Simulation summary

Formula & Symmetry & Functional & Result \\
\hline
Sc2TiNi3 & #71 & r²SCAN & ⟨ε_2^inter⟩ (800–2500 nm) 35 \\
C4H6NiO6 & P21/c & r²SCAN+U+rVV10 & hole effective mass at 6 degrees from the direction perpendicular to the ab plane 3.0 m_e; hole effective mass along the b axis 7.3 m_e; m* of holes at 6° from the a-axis 8.1 m_e \\
Fr2KBr3 & #164 & r²SCAN+rVV10 shifted to the HSE06 gap & direct absorption onset at α = 1 μm⁻¹ 5.14 eV; calculated absorption onset energy minus bandgap 0.05 eV; direct absorption onset at α = 10 μm⁻¹ 6.07 eV; linear absorption coefficient (direct transitions, 589 nm) 0.00 per μm; ideal solar cell efficiency η (thickness L = 0.5 μm, direct absorption) 0.0 % \\
PdSnAs & #14 & r²SCAN & number of 4d electrons per palladium atom in filled states 9.2; band center ε_4d − E_F of occupied Pd states -3.96 eV; number of 5s electrons per tin atom in filled states 1.5; band center ε_5s − E_F of occupied Sn states -7.15 eV; number of 5p electrons per tin atom in filled states 2.3; band center ε_5p − E_F of occupied Sn states -3.24 eV \\
Ca3ZnGa3Ge2 & #189 & r²SCAN & density of electronic states at ε_F 0.28 per eV per atom \\
RbPSe6 & Pca21 & r²SCAN+rVV10 & m_e* (DOS) 6.9 m_e; effective density of states in the conduction band at 300 K 4.6e+20 cm⁻³; energy difference between the first and second conduction bands 0.00 eV; hole effective mass 2.9 m_e; density-of-states mass m_d* for holes 7.0 m_e; VB effective density of states at 300 K 4.6e+20 cm⁻³ \\
Fe2NiCu & #47 & r²SCAN & B_0 180 GPa \\
zircon GdVO4 & - & r²SCAN & valence-band separation E_v1 − E_v2 within the VBM spin channel 0.01 eV \\
K3NiCl6 & #128 & r²SCAN+U+rVV10 & main component V_zz of the EFG tensor at Ni -1.76 ×10²¹ V/m²; Ni-site field-gradient asymmetry parameter 0.00; magnitude of C_Q(Ni) 6.88 MHz; highest zero-field quadrupole resonance frequency of the Ni nuclei 3.44 MHz \\
Na2CuNiF6 & P21/c & r²SCAN+U & largest local spin moment inside an integration sphere 1.73 Bohr magnetons; average spin splitting in the highest 1 eV of occupied states 0.008 eV; mean spin-splitting energy over the first 1 eV of the unoccupied bands 0.002 eV; energy by which the best altermagnetic configuration is favored over the best non-altermagnetic one 0.6 meV per magnetic atom \\
LiTa3Rh4Sb4 & #121 & r²SCAN shifted to the HSE06 gap & long-wavelength refractive index 3.90; electronic dielectric constant 15.2; index of refraction n for 589 nm light 4.81; zero-frequency electronic birefringence Δn(0) 0.002; optical birefringence at 589 nm 0.048; direct absorption onset at α = 1 μm⁻¹ 1.96 eV \\
Mg2Ag2Sn & #127 & r²SCAN & unscreened Drude plasma frequency ħω_p 6.56 eV; minimum Drude plasma frequency over polarization directions 6.16 eV; lowest-energy plasmon 9.45 eV; −ε′/ε″ (633 nm) 1.7; solar absorptivity of the opaque material 18 %; daylight transmittance of a 10 nm film 21 % \\
Zr6GaSb2 & #189 & r²SCAN & mean net atomic charge of Zr from Bader analysis 0.96 e; mean net atomic charge of Ga from Bader analysis -1.96 e; mean net atomic charge of Sb from Bader analysis -1.89 e \\
YbAu3 & Pmmn & r²SCAN & number of 5d electrons per ytterbium atom in filled states 2.2; band center ε_5d − E_F of occupied Yb states -3.67 eV; number of 4f electrons per ytterbium atom in filled states 13.6; band center ε_4f − E_F of occupied Yb states -0.61 eV; number of 5d electrons per gold atom in filled states 9.7; band center ε_5d − E_F of occupied Au states -4.49 eV \\
Hf6Rh7Al16 & #225 & r²SCAN & wavelength of the dip in reflectivity 700 nm; reflectance at the dip minimum 42 % \\
C18H10F2N2O & #2 & r²SCAN+rVV10 & E(VB) − E(VB−1) 0.00 eV \\
CsAgBr2 & #63 & r²SCAN+rVV10 & m_e* (DOS) 0.33 m_e; effective density of states in the conduction band at 300 K 4.8e+18 cm⁻³; energy difference between the first and second conduction bands 0.91 eV; hole effective mass 1.1 m_e; density-of-states mass m_d* for holes 4.9 m_e; VB effective density of states at 300 K 2.7e+20 cm⁻³ \\
Hg2Co3O8 & P-1 & r²SCAN+U & E_above_hull 102 meV atom⁻¹; volumetric mass density 8.05 g/cm^3; heat of formation with spin-orbit effects included -0.747 eV per atom \\
C10H16Cu3N10Zn & #2 & HSE06 & calculated electronic band gap 3.59 eV \\
NbCu & Cmcm & r²SCAN & L* 81; a* (CIELAB colour) 3; b* value 2; chroma in the CIE L*a*b* colour space 3 \\
BaCa2MgIn4 & #166 & r²SCAN & width of the photon-energy range with hyperbolic dispersion 0.00 eV; ⟨ε_2^inter⟩ (800–2500 nm) 49 \\
Ca2AgSb & #225 & r²SCAN+rVV10 & wavelength of the dip in reflectivity 550 nm; reflectance at the dip minimum 36 % \\
La2Pd3Cu2 & #63 & r²SCAN & mean net atomic charge of La from Bader analysis 1.54 e; mean net atomic charge of Pd from Bader analysis -0.91 e; mean net atomic charge of Cu from Bader analysis -0.18 e \\
RaEuCuFeO5 & P4mm & r²SCAN+U & m_e* (DOS) 14 m_e; effective density of states in the conduction band at 300 K 1.4e+21 cm⁻³; energy separation to the next conduction band of the same spin 0.11 eV; hole effective mass 0.60 m_e; density-of-states mass m_d* for holes 1.7 m_e; VB effective density of states at 300 K 5.5e+19 cm⁻³ \\